| compound | system | functional | remark | result |
|---|---|---|---|---|
| silanol-terminated SiO2 (α-cristobalite, (101) face) with 4.9 single ≡Si–OH sites per nm² | C atom (in C12H14O3Y; bonded to H, O, 2 C and Y) of the adsorbed product of the step O-Y(MeCp)2* + O3 → O-Y(MeCp)(MeCpO3)* (earlier: Y(MeCp)3 binds at O-H and loses MeCp as MeCpH), surface coverage 0.61 nm⁻² | HSE06 ΔSCF on r2SCAN+rVV10 geometries | not checked against measurements; the product may have lower forms | core-level C 1s binding-energy shift (relative to C bonded to H, 2 C and Y in gaseous Y(MeCp)3, C-C 1.41 Å, C-Y 2.72 Å) 2.36 eV |
| OH-terminated m-HfO2(-111) (terminal OH: 2.3 nm⁻², bridging OH: 2.3 nm⁻²) | C atom (bonded to 2 H, O and C; one of 3 alike) of intact adsorbed (3-aminopropyl)triethoxysilane, surface coverage 0.76 nm⁻² | r2SCAN ΔSCF on r2SCAN+rVV10 geometries | not checked against measurements; partly dissociated, with a bond stretched by over 18%; a bond of the surface opens | core-level C 1s binding-energy shift (relative to C bonded to 2 H, O and C in gaseous APTES) -0.60 eV; initial-state part of the C 1s shift (relative to C bonded to 2 H, O and C in gaseous APTES) 0.61 eV |
| am-Al2O3 with a surface OH concentration of 7.2 per nm² | C atom (bonded to H and 2 C; one of 3 alike) of intact adsorbed pyridine, surface coverage 0.90 nm⁻² | HSE06 ΔSCF on r2SCAN+rVV10 geometries | not checked against measurements; one small patch, and a learned potential made the glass; the surface is metastable, as it has a lower form | C 1s XPS binding-energy shift relative to C bonded to H and 2 C in pyridine vapour, averaged over 3 such atoms 0.25 eV |